Simulation summary

DFT (r2SCAN) gives La3Ru7 in P21/m a formation energy of -0.06 eV per atom.
DFT (r2SCAN) predicts that Mg3Ga2O4 in P21/m has a formation energy of -2.33 eV per atom.